1. GaBP2 (space group P-4m2, No. 115): MGGAC electron effective mass 0.27 m_e